Br2Te2Th (P-1, #2); r²SCAN+D4; energy relative to competing phases: 19 meV atom⁻¹
O4SnTi (Cmmm, #65); r²SCAN, averaged at 300 K; avg. mh*: 1.716 m_0
Li2TeO4 (lithium tellurate) (C2/m, #12); r2SCAN; total magnetic moment per atom: 0.00 μB per atom
Li2PtSi (P42/mmc); r2SCAN; density: 7.75 g/cm³; energy relative to competing phases: -22 meV atom⁻¹; crystal binding energy relative to isolated atoms: 4.09 eV per atom; Fermi-level density of states: 0.15 per eV per atom
Ba2Bi2Ca2O (I4/mmm, #139); r²SCAN+rVV10; density: 6.04 g/cm³; energy relative to competing phases: -37 meV atom⁻¹; crystal binding energy relative to isolated atoms: 4.21 eV per atom
Cd2Pt4Si (P4/mmm, #123); r2SCAN; atomic volume: 16.3 Å³/atom
Nb8S (Amm2); r2SCAN; density: 8.14 g/cm³; energy relative to competing phases: 30 meV atom⁻¹; crystal binding energy relative to isolated atoms: 6.28 eV per atom; Fermi-level density of states: 1.05 per eV per atom
As2KPd2Y (P63/mmc, #194); r2SCAN; atomic volume: 23.2 Å³/atom